hexagonal intermetallic GdAuSn (P6<sub>3</sub>mc, hexagonal), (10-10) slab, 12.1 Å film | r2SCAN | total magnetic moment per atom: 2.4 μ_B/atom